Calculated properties

According to r2SCAN, CaTiIr2Si in I-4m2 (remark: metallic, and in good metals electrons carry most of the heat) has a bulk/shear modulus ratio of 3.87, a speed of longitudinal sound waves of 4.61 km s⁻¹, a transverse sound velocity of 2.02 km s⁻¹, a mean sound velocity v<sub>m</sub> of 2.28 km s⁻¹, a Θ<sub>D</sub> of 260 K and a κ<sub>ph</sub>,min of 0.70 W/m·K.

At the r2SCAN level, LaScYZn in P4mm (remark: metallic, and in good metals electrons carry most of the heat) shows a bulk/shear modulus ratio of 1.34, a speed of longitudinal sound waves of 4.16 km s⁻¹, a transverse sound velocity of 2.55 km s⁻¹, a mean sound velocity v<sub>m</sub> of 2.81 km s⁻¹, a Θ<sub>D</sub> of 280 K and a κ<sub>ph</sub>,min of 0.58 W/m·K.

At the r2SCAN level, Pd<sub>5</sub>Sc<sub>4</sub>Zr in P4/mmm (remark: metallic, and in good metals electrons carry most of the heat) shows a bulk/shear modulus ratio of 3.38, a speed of longitudinal sound waves of 4.85 km s⁻¹, a transverse sound velocity of 2.24 km s⁻¹, a mean sound velocity v<sub>m</sub> of 2.52 km s⁻¹, a Θ<sub>D</sub> of 286 K and a κ<sub>ph</sub>,min of 0.76 W/m·K.

According to r2SCAN, Sr2Cu3O5 in Cmmm has a bulk/shear modulus ratio of 1.99, a speed of longitudinal sound waves of 5.86 km s⁻¹, a transverse sound velocity of 3.21 km s⁻¹, a mean sound velocity v<sub>m</sub> of 3.58 km s⁻¹, a Θ<sub>D</sub> of 452 K and a κ<sub>ph</sub>,min of 1.2 W/m·K.

According to r2SCAN, Mg5Pd4Au in P4/mmm (remark: metallic, and in good metals electrons carry most of the heat) has a bulk/shear modulus ratio of 3.81, a speed of longitudinal sound waves of 4.22 km s⁻¹, a transverse sound velocity of 1.86 km s⁻¹, a mean sound velocity v<sub>m</sub> of 2.10 km s⁻¹, a Θ<sub>D</sub> of 248 K and a κ<sub>ph</sub>,min of 0.69 W/m·K.

At the r²SCAN+U level, NiRhRuO6 in P-31c shows a bulk/shear modulus ratio of 1.88, a speed of longitudinal sound waves of 6.41 km s⁻¹, a transverse sound velocity of 3.57 km s⁻¹, a mean sound velocity v<sub>m</sub> of 3.98 km s⁻¹, a Θ<sub>D</sub> of 541 K and a κ<sub>ph</sub>,min of 1.6 W/m·K.

At the r2SCAN level, CCaIrRh<sub>2</sub> in P4/mmm (remark: metallic, and in good metals electrons carry most of the heat) shows a bulk/shear modulus ratio of 2.28, a speed of longitudinal sound waves of 5.48 km s⁻¹, a transverse sound velocity of 2.88 km s⁻¹, a mean sound velocity v<sub>m</sub> of 3.22 km s⁻¹, a Θ<sub>D</sub> of 396 K and a κ<sub>ph</sub>,min of 1.1 W/m·K.

According to r2SCAN, AlInN<sub>2</sub> in I-42d has a bulk/shear modulus ratio of 1.95, a speed of longitudinal sound waves of 7.26 km s⁻¹, a transverse sound velocity of 4.00 km s⁻¹, a mean sound velocity v<sub>m</sub> of 4.46 km s⁻¹, a Θ<sub>D</sub> of 569 K and a κ<sub>ph</sub>,min of 1.6 W/m·K.

According to r²SCAN+rVV10, ethylenediammonium tetrachlorocadmate in P2<sub>1</sub>/c has a bulk/shear modulus ratio of 3.25, a speed of longitudinal sound waves of 4.22 km s⁻¹, a transverse sound velocity of 1.97 km s⁻¹, a mean sound velocity v<sub>m</sub> of 2.22 km s⁻¹, a Θ<sub>D</sub> of 289 K and a κ<sub>ph</sub>,min of 0.87 W/m·K.

At the r2SCAN level, Co<sub>2</sub>NTa<sub>4</sub> in Fd-3m (remark: metallic, and in good metals electrons carry most of the heat) shows a bulk/shear modulus ratio of 2.16, a speed of longitudinal sound waves of 5.35 km s⁻¹, a transverse sound velocity of 2.86 km s⁻¹, a mean sound velocity v<sub>m</sub> of 3.19 km s⁻¹, a Θ<sub>D</sub> of 397 K and a κ<sub>ph</sub>,min of 1.1 W/m·K.

At the r²SCAN+U level, MgFe(CO3)2 in P-1 shows a bulk/shear modulus ratio of 2.23, a speed of longitudinal sound waves of 7.44 km s⁻¹, a transverse sound velocity of 3.95 km s⁻¹, a mean sound velocity v<sub>m</sub> of 4.41 km s⁻¹, a Θ<sub>D</sub> of 619 K and a κ<sub>ph</sub>,min of 1.9 W/m·K.

According to r2SCAN, Al<sub>5</sub>CuNi<sub>6</sub> in Immm (remark: metallic, and in good metals electrons carry most of the heat) has a bulk/shear modulus ratio of 2.70, a speed of longitudinal sound waves of 6.37 km s⁻¹, a transverse sound velocity of 3.17 km s⁻¹, a mean sound velocity v<sub>m</sub> of 3.56 km s⁻¹, a Θ<sub>D</sub> of 468 K and a κ<sub>ph</sub>,min of 1.4 W/m·K.

At the r2SCAN level, AsNSr<sub>2</sub>Zn in P2<sub>1</sub>/m shows a bulk/shear modulus ratio of 1.59, a speed of longitudinal sound waves of 4.63 km s⁻¹, a transverse sound velocity of 2.71 km s⁻¹, a mean sound velocity v<sub>m</sub> of 3.00 km s⁻¹, a Θ<sub>D</sub> of 316 K and a κ<sub>ph</sub>,min of 0.70 W/m·K.

According to r2SCAN, MoRuV<sub>2</sub> in P4/mmm (remark: metallic, and in good metals electrons carry most of the heat) has a bulk/shear modulus ratio of 2.15, a speed of longitudinal sound waves of 6.81 km s⁻¹, a transverse sound velocity of 3.65 km s⁻¹, a mean sound velocity v<sub>m</sub> of 4.08 km s⁻¹, a Θ<sub>D</sub> of 507 K and a κ<sub>ph</sub>,min of 1.4 W/m·K.

According to r²SCAN+rVV10, C22H27Cl2NPb in #5 has a bulk/shear modulus ratio of 2.27, a speed of longitudinal sound waves of 3.35 km s⁻¹, a transverse sound velocity of 1.77 km s⁻¹, a mean sound velocity v<sub>m</sub> of 1.97 km s⁻¹, a Θ<sub>D</sub> of 273 K and a κ<sub>ph</sub>,min of 0.82 W/m·K.

According to r2SCAN, Ag<sub>4</sub>MgZn<sub>3</sub> in P4/mmm (remark: metallic, and in good metals electrons carry most of the heat) has a bulk/shear modulus ratio of 3.56, a speed of longitudinal sound waves of 3.95 km s⁻¹, a transverse sound velocity of 1.79 km s⁻¹, a mean sound velocity v<sub>m</sub> of 2.01 km s⁻¹, a Θ<sub>D</sub> of 238 K and a κ<sub>ph</sub>,min of 0.66 W/m·K.

According to r2SCAN, CaPd4 in I4/m (remark: metallic, and in good metals electrons carry most of the heat) has a bulk/shear modulus ratio of 2.90, a speed of longitudinal sound waves of 4.32 km s⁻¹, a transverse sound velocity of 2.10 km s⁻¹, a mean sound velocity v<sub>m</sub> of 2.36 km s⁻¹, a Θ<sub>D</sub> of 275 K and a κ<sub>ph</sub>,min of 0.73 W/m·K.

At the r²SCAN+rVV10 level, Y3ZrSb4 in Cmmm (remark: metallic, and in good metals electrons carry most of the heat) shows a bulk/shear modulus ratio of 1.65, a speed of longitudinal sound waves of 4.62 km s⁻¹, a transverse sound velocity of 2.67 km s⁻¹, a mean sound velocity v<sub>m</sub> of 2.97 km s⁻¹, a Θ<sub>D</sub> of 291 K and a κ<sub>ph</sub>,min of 0.60 W/m·K.

At the r2SCAN level, AlCCoFe<sub>2</sub> in P4/mmm (remark: metallic, and in good metals electrons carry most of the heat) shows a bulk/shear modulus ratio of 1.87, a speed of longitudinal sound waves of 6.74 km s⁻¹, a transverse sound velocity of 3.77 km s⁻¹, a mean sound velocity v<sub>m</sub> of 4.19 km s⁻¹, a Θ<sub>D</sub> of 564 K and a κ<sub>ph</sub>,min of 1.6 W/m·K.

According to r2SCAN, AlMn<sub>3</sub>Zr<sub>2</sub> in P6<sub>3</sub>/mmc (remark: metallic, and in good metals electrons carry most of the heat) has a bulk/shear modulus ratio of 1.14, a speed of longitudinal sound waves of 5.64 km s⁻¹, a transverse sound velocity of 3.58 km s⁻¹, a mean sound velocity v<sub>m</sub> of 3.94 km s⁻¹, a Θ<sub>D</sub> of 457 K and a κ<sub>ph</sub>,min of 1.1 W/m·K.

According to r2SCAN, SnYb<sub>2</sub> in P6<sub>3</sub>/mmc (remark: metallic, and in good metals electrons carry most of the heat) has a bulk/shear modulus ratio of 1.52, a speed of longitudinal sound waves of 3.03 km s⁻¹, a transverse sound velocity of 1.79 km s⁻¹, a mean sound velocity v<sub>m</sub> of 1.99 km s⁻¹, a Θ<sub>D</sub> of 195 K and a κ<sub>ph</sub>,min of 0.40 W/m·K.

According to r2SCAN, BaMg<sub>2</sub>Sr in P4/mmm (remark: metallic, and in good metals electrons carry most of the heat) has a bulk/shear modulus ratio of 1.58, a speed of longitudinal sound waves of 3.41 km s⁻¹, a transverse sound velocity of 2.00 km s⁻¹, a mean sound velocity v<sub>m</sub> of 2.22 km s⁻¹, a Θ<sub>D</sub> of 194 K and a κ<sub>ph</sub>,min of 0.36 W/m·K.

At the r2SCAN level, Ag<sub>3</sub>MgZn<sub>2</sub> in Cmmm (remark: metallic, and in good metals electrons carry most of the heat) shows a bulk/shear modulus ratio of 2.96, a speed of longitudinal sound waves of 4.04 km s⁻¹, a transverse sound velocity of 1.95 km s⁻¹, a mean sound velocity v<sub>m</sub> of 2.19 km s⁻¹, a Θ<sub>D</sub> of 258 K and a κ<sub>ph</sub>,min of 0.69 W/m·K.

At the r²SCAN+rVV10 level, HfS<sub>4</sub>Sn in P2/m shows a bulk/shear modulus ratio of 1.61, a speed of longitudinal sound waves of 3.57 km s⁻¹, a transverse sound velocity of 2.08 km s⁻¹, a mean sound velocity v<sub>m</sub> of 2.31 km s⁻¹, a Θ<sub>D</sub> of 242 K and a κ<sub>ph</sub>,min of 0.53 W/m·K.